First-principles data

RPBE gives RuSi (Pm-3m) (in biaxial tension in (111), equal strains in the plane, free along its normal) a mean in-plane true stress (at 0.8% biaxial strain) of 2.22 GPa, a mean in-plane true stress (at 2% biaxial strain) of 5.58 GPa and a mean in-plane true stress (at 4% biaxial strain) of 11.3 GPa.